Simulation summary

Crystal & Space group & Method & Principal component of the electric field gradient at the gallium nucleus [10²¹ V/m²] & Ga quadrupolar asymmetry parameter η$_Q$ & ν$_{NQR}$(⁶⁹Ga) [MHz] & Nuclear quadrupole coupling constant (NQCC) of gallium-69 [MHz] \\
\hline
cubic NH$_4$GaHBr$_3$ & P2$_1$3, no. 198 & r²SCAN & -14.33 & 0.00 & 29.62 & 59.24 \\
trigonal NaGaH$_4$ & P31c, no. 159 & r2SCAN+rVV10 & 2.59 & 0.00 & 5.36 & 10.73 \\